First-principles data

## amorphous oxide of Ga and Zn in the atomic ratio 1:1, Zn atom (bonded to 4 O; 2.62 Å from the defect) at interstitial H (charge +1; as a hydroxyl; nearest metals Zn at 2.4 Å, Zn at 2.4 Å, Zn at 2.6 Å, Ga at 2.7 Å and Zn at 2.7 Å)
LAK on r²SCAN geometries results
remark: such values missed their lab check; a learned potential made the glass; includes a lasting rearrangement of the glass; the sign means little, as η is near 1
quadrupole coupling C_Q of ⁶⁷Zn: 20.5 MHz